ZrHfO4 (P21/m), (010) slab, 5.4 Å film
functional: LDA
ionisation energy: 5.96 eV

Sc6B2TlSn (Fm-3m)
functional: PET-OMat-S (machine-learned potential)
average volume per atom: 20.4 Å^3/atom

rock-salt ScN (Fm-3m), (110) surface, 9.5 Å film
functional: PBEsol
avg. NN distance rNN: 2.108 Å
separation of the film's two opposite outermost atomic planes: 7.667 Å
closest atom–atom distance: 2.084 Å

corundum-type V2O3 (R-3c), neutral native vanadium interstitial, 40-atom cell
functional: PBE
electronic DOS in a window of about ±0.4 eV centered on the Fermi energy: 0.748 states/eV per atom
net spin magnetisation per cell: 0.004 Bohr magnetons
maximum spin magnetic moment on a single atom: 1.142 Bohr magnetons

Cd8SSeTe6 (Pmm2), neutral Cd monovacancy (V(Cd)) (next to 1 Se and 3 Te), 32-atom cell, from the pure elements
functional: MACE-MPA-0 (machine-learned potential)
ΔEf: 1.51 eV

MoW3Si8 (Pmmm)
functional: PBE
unit-cell edge length a: 3.224 Å
b: 6.454 Å
c-axis length: 7.863 Å

scheelite HfGeO4, (001) slab, 10.6 Å film
functional: revPBE
computed VBM–CBM gap: 3.53 eV

PtSeTe (P3m1)
functional: PBEsol
electronic DOS in a window of about ±0.4 eV centered on the Fermi energy: 0.325 states/eV per atom